tin sesquioxide (Sn2O3) (C2/m), +2% equibiaxial strain in (001) by r²SCAN+D3(BJ) -> energy relative to the unstrained structure 4.670 meV/atom, avg. in-plane stress (+ = tension) 2.279 GPa
CrMo3 (Immm), +2% equibiaxial strain in (001) by SevenNet-0 (machine-learned potential) (remark: doubtful: it relaxed to a cell whose proportions differ from the given one's by over 8%) -> energy relative to the unstrained structure 7.861 meV/atom, avg. in-plane stress (+ = tension) 4.314 GPa
AlLuMgO4 (Imma), uniaxially strained by -1% along [010] by PET-MAD-S 1.6 (machine-learned potential) -> energy relative to the unstrained structure 0.741 meV/atom, uniaxial tensile stress (negative in compression) -2.057 GPa
wolframite-type InVO4 (P2/c), +1.5% biaxial strain in the (100) plane, other dimensions held by DFT (PBEsol) -> energy relative to the unstrained structure 5.622 meV/atom, avg. in-plane stress (+ = tension) 5.307 GPa
RhMn3 (Pm-3m), +0.75% equibiaxial strain in (001) by MACE-MPA-0 (machine-learned potential) -> energy relative to the unstrained structure 0.747 meV/atom, avg. in-plane stress (+ = tension) 1.206 GPa
RhAgRb2H6 (P-3m1), -1.5% equibiaxial strain in (0001) by mBEEF -> energy relative to the unstrained structure 1.539 meV/atom, avg. in-plane stress (+ = tension) -0.794 GPa
B3 beryllium selenide, -1.5% equibiaxial strain in (001) by PET-OMat-S (machine-learned potential) -> energy relative to the unstrained structure 3.587 meV/atom, avg. in-plane stress (+ = tension) -2.216 GPa
lithium indium telluride (LiInTe2) (P-3m1), uniaxially strained by -0.75% along [11-20] by DFT (PBEsol) -> energy relative to the unstrained structure 0.244 meV/atom, uniaxial tensile stress (negative in compression) -0.403 GPa